compound & system & method & remark & shortest Si-Ge bond distance [angstrom] & maximum bond distance r$_{max}$(Si–Ge) [angstrom] & length of the Si-F bond to the adsorbed species [angstrom] \\
\hline
uncovered (100) face of Si$_{0.5}$Ge$_{0.5}$, reconstructed into asymmetric dimers with primitive (2×2) periodicity & surface Si atom (bonded to 3 Ge, and to F of the adsorbate; 0.4 Å below the adsorbate-free surface's top heavy atom) beside reacted F2 (split into 2 × F (on Si)), θ = 0.82 nm⁻² & r²SCAN+rVV10 & one random arrangement of the alloy; other products may be lower & 2.41 & 2.50 & 1.61 \\